First-principles data

[OFR2] TiTaSb (space group I4/mmm) (remark: doubtful: it includes the strain energy of another functional's geometry): formation energy per atom = -0.35 eV/atom
[r²SCAN+D3(BJ)] HgHI (space group No. 1): formation energy per atom = -0.28 eV/atom